ordered Sb$_{2}$Se$_{1.5}$Te$_{1.5}$, tin at the antimony position ($\mathrm{Sn_{Sb}}$) (site 1 of 4) in a sheet, 12.5% Sn by WC (remark: doubtful: the moment doesn't fit the electron count, so bands are partly filled on this k-mesh) -> M$_{tot}$ per cell 0.757 μ_B, maximum local spin moment 0.120 μ_B
trigonal ordered SnS$_{1.5}$Te$_{0.5}$ (P3m1) by HSE12s -> mean density of states in a window of roughly ±0.4 eV centred on E$_{F}$ 0.156 states/eV per atom
(11$\bar{2}$0)-oriented trigonal ordered In$_{0.25}$Ga$_{0.5}$Al$_{0.25}$P surface (P3m1), 9.8 Å film by HLE17 -> computed E$_{g}$ (direct) 2.281 eV
orthorhombic ordered Mg$_{0.5}$Cd$_{0.5}$S (Pmc2$_{1}$), neutral cadmium antisite on the magnesium site ($\mathrm{Cd_{Mg}}$), 32-atom cell, from the pure elements by SOGGA (remark: doubtful: it includes the strain energy of another functional's geometry) -> formation enthalpy 1.5 eV
(11$\bar{2}$0)-oriented rhombohedral InSbSnS surface (R3m), 9.5 Å film by HISS+SOC -> computed E$_{g}$ (direct) 1.313 eV
tetragonal CaPd$_{4}$P$_{2}$ (P4$_{2}$/mnm) by DFT (r2SCAN) -> mean density of states in a window of roughly ±0.4 eV centred on E$_{F}$ 0.493 states/eV per atom
SnAt$_{2}$, indium at the tin position ($\mathrm{In_{Sn}}$) in a sheet, 1 in 12 by HISS -> electron affinity 4.6 eV
(1 0 1)-oriented tetragonal CoCuSn$_{4}$ surface (P4/mmm), 3.6 Å film by PET-OMat-S (machine-learned potential) -> specific surface energy 0.6 J m-2
Hf2MoPtSi2 (Pmn21), Zr substituting for Hf (9-fold site), 1 in 8 by PET-OMat-S (machine-learned potential) -> ΔE$_{sub}$ -0.1 eV
(11$\bar{2}$0)-oriented rhombohedral YZnAsO surface (R$\bar{3}$m), 9.8 Å film by DFT-LDA -> E$_{vac}$ − E$_{VBM}$ 4.2 eV
La3MnGa3Ge2 (P-62m), (10-10) surface, 12.4 Å film by hybrid DFT (HSE06) (remark: not the ground state; doubtful: it includes the strain energy of another functional's geometry) -> specific surface energy 1.0 J m-2
(0 0 1)-oriented orthorhombic CaLa$_{2}$Zn surface (Immm), 12.3 Å film by hybrid DFT (HSE06) (remark: doubtful: it includes the strain energy of another functional's geometry) -> specific surface energy 1.0 J m-2
(0001)-oriented trigonal Au$_{6}$GeBi$_{2}$ surface (P$\bar{3}$m1), 5.8 Å film by hybrid DFT (HSE06) -> computed band gap E$_{g}$ 0.0 eV
AgCu2Al4 (I4mm), (100) surface, 4.1 Å film by DFT (PBEsol) -> closest atom–atom distance 2.362 Å
monoclinic ordered Ga$_{0.5}$Al$_{1.5}$NP (Cm), carbon at the nitrogen position ($\mathrm{C_{N}}$) (next to 3 Al and 1 Ga), 1 in 8 by PBEsol+D3(BJ) -> computed energy separation between the highest filled and lowest empty states 0.000 eV
triclinic Ga$_{2}$Al$_{5}$SiP$_{2}$Sb$_{6}$ (P1), far pair by hybrid DFT (HSE06) -> computed maximum bandgap in the neighbourhood of the Fermi energy 0.507 eV, computed energy separation between the highest filled and lowest empty states 0.000 eV
trigonal PtCu$_{4}$Ga (P$\bar{3}$m1) by DFT (PBEsol) -> mean density of states in a window of roughly ±0.2 eV centred on E$_{F}$ 0.335 states/eV per atom
Sc5Ru4Rh (P4/mmm), (110) surface, 6.7 Å film by r2SCAN+SOC (remark: doubtful: it includes the strain energy of another functional's geometry) -> specific surface energy 2.1 J m-2
tetragonal GeS$_{2}$ (I$\bar{4}$2d), iron at the germanium position ($\mathrm{Fe_{Ge}}$), 1 in 16 by DFT-LDA -> computed energy separation between the highest filled and lowest empty states 0.205 eV
(1 1 0)-oriented tetragonal Ta$_{2}$Ni$_{3}$ surface (P4/nmm), 6.6 Å film by r2SCAN+rVV10 -> mean density of states in a window of roughly ±0.2 eV centred on E$_{F}$ 0.610 states/eV per atom
Lu2C3N6 (R32) by hybrid DFT (HSE06) -> bulk modulus B$_{0}$ 92 GPa
(1 1 0)-oriented monoclinic Ag$_{4}$Zn surface (C2/m), 10.2 Å film by DFT (PBEsol) -> computed band gap E$_{g}$ 0.0 eV
Cu2Al2S3Te (C2) by DFT (r2SCAN) -> atomic volume 20 Å^3/atom
trigonal Zr$_{6}$NO (P$\bar{3}$1c), phosphorus at the oxygen position ($\mathrm{P_{O}}$), 1 in 4 by hybrid DFT (HSE06) -> ΔE$_{sub}$ 3.3 eV